{"formula": "quartz (silicon dioxide)", "sg": "P3₂21", "case": "fluorine-phosphorus pair (FO–PSi), charge +1, spin 1/2, about C1 symmetry, nucleus: O with 1 P at 1.53 Å and 1 Si at 1.68 Å, 1.53 Å from the atom with the most spin", "xc": "r2SCAN on HSE06 geometries", "remark": "this charge is never the stable one; in a test radical the isotropic part was over 25% off the all-electron value", "isotropic ¹⁷O hyperfine coupling a [MHz]": -66.8, "axial ¹⁷O hyperfine coupling b (A∥ = a + 2b) [MHz]": -19.2}
{"formula": "monoclinic hafnia", "sg": "P2₁/c", "case": "silicon-nitrogen pair (Si_Hf–Nᵢ), charge 0, spin 1/2, about C1 symmetry, nucleus: O with 1 Si at 1.85 Å and 3 Hf at 2.21 to 2.49 Å, 2.68 Å from the atom with the most spin", "xc": "DD-PBE0 on HSE06 geometries", "remark": "this charge is never the stable one", "isotropic ¹⁷O hyperfine coupling a [MHz]": -4.97, "axial ¹⁷O hyperfine coupling b (A∥ = a + 2b) [MHz]": -2.37, "quadrupole coupling eQVzz/h of ¹⁷O [MHz]": -3.05, "net spin on the atom (in its Voronoi cell) [electrons]": 0.013}
{"formula": "IGZO", "sg": "P2/m", "case": "chromium incorporated on the gallium sublattice (CrGa), Ga and Zn ordered in rows, charge +2, spin 1/2, about Cs symmetry, nucleus: O with 1 Cr at 1.76 Å, 1 Ga at 2.02 Å and 1 Zn at 2.12 Å, 1.76 Å from the atom with the most spin, mean of 2 alike", "xc": "PBEsol on HSE06 geometries", "isotropic ¹⁷O hyperfine coupling a [MHz]": -1.77, "axial ¹⁷O hyperfine coupling b (A∥ = a + 2b) [MHz]": -11.0, "quadrupole coupling eQVzz/h of ¹⁷O [MHz]": 5.16, "net spin on the atom (in its Voronoi cell) [electrons]": 0.045}
{"formula": "ordered Hf₀.₅Zr₀.₅O₂", "sg": "Pc", "case": "fluorine-hydrogen pair (F_O–Hᵢ), polar orthorhombic phase, Hf and Zr in alternate (001) planes, charge +1, spin 1/2, on the O site with 1 Hf and 2 Zr at a mean 2.11 Å, about C1 symmetry, nucleus: O with 2 Hf at 2.14 to 2.18 Å and 2 Zr at 2.14 to 2.18 Å, 2.18 Å from the atom with the most spin", "xc": "PBEsol on HSE06 geometries", "remark": "this charge is never the stable one", "isotropic ¹⁷O hyperfine coupling a [MHz]": -0.70, "axial ¹⁷O hyperfine coupling b (A∥ = a + 2b) [MHz]": -5.93, "quadrupole coupling eQVzz/h of ¹⁷O [MHz]": -0.79, "net spin on the atom (in its Voronoi cell) [electrons]": 0.075}
{"formula": "α-Al2O3", "sg": "R-3c", "case": "Zr on Al's site, charge -1, spin 1, about C3 symmetry, nucleus: O with 4 Al at 1.86 to 2.00 Å, 3.27 Å from the atom with the most spin, mean of 3 alike", "xc": "DFT-HSE06", "isotropic ¹⁷O hyperfine coupling a [MHz]": -2.01, "axial ¹⁷O hyperfine coupling b (A∥ = a + 2b) [MHz]": -0.42, "quadrupole coupling eQVzz/h of ¹⁷O [MHz]": 2.12, "field-gradient asymmetry η": 0.45, "net spin on the atom (in its Voronoi cell) [electrons]": 0.010, "net p spin on the atom (in its PAW sphere) [electrons]": 0.001}
{"formula": "β-Ga2O3", "sg": "C2/m", "case": "interstitial O, charge +1, spin 1/2, about C1 symmetry, nucleus: O with 3 Ga at 1.84 to 1.94 Å, 2.54 Å from the atom with the most spin", "xc": "r2SCAN on HSE06 geometries", "remark": "in a test radical the isotropic part was over 25% off the all-electron value", "isotropic ¹⁷O hyperfine coupling a [MHz]": -12.0, "axial ¹⁷O hyperfine coupling b (A∥ = a + 2b) [MHz]": -7.80}
{"formula": "rutile TiO2", "sg": "P42/mnm", "case": "Ga on Ti's site, charge 0, spin 1/2, about C1 symmetry, nucleus: O with 3 Ti at 1.92 to 2.01 Å, 2.74 Å from the atom with the most spin, mean of 2 alike", "xc": "DFT-HSE06", "isotropic ¹⁷O hyperfine coupling a [MHz]": -3.06, "axial ¹⁷O hyperfine coupling b (A∥ = a + 2b) [MHz]": -3.35, "quadrupole coupling eQVzz/h of ¹⁷O [MHz]": 1.69, "field-gradient asymmetry η": 0.75, "net spin on the atom (in its Voronoi cell) [electrons]": 0.017, "net s spin on the atom (in its PAW sphere) [electrons]": 0.001}
{"formula": "sinoite (disilicon dinitride oxide)", "case": "carbon incorporated on the nitrogen sublattice (CN), charge 0, spin 1/2, about C1 symmetry, nucleus: O with 2 Si at 1.62 to 1.63 Å, 2.82 Å from the atom with the most spin", "xc": "DD-PBE0 on HSE06 geometries", "isotropic ¹⁷O hyperfine coupling a [MHz]": -6.18, "axial ¹⁷O hyperfine coupling b (A∥ = a + 2b) [MHz]": -3.27, "quadrupole coupling eQVzz/h of ¹⁷O [MHz]": -5.22, "net spin on the atom (in its Voronoi cell) [electrons]": 0.019}